DFT results

crystal & space group & functional & net magnetization [Bohr magnetons per atom] \\
\hline
ThRhSn & P-62m, no. 189 & r2SCAN meta-GGA & 0.00 \\
LiAg4Sb & Cmmm, no. 65 & r2SCAN meta-GGA & 0.00 \\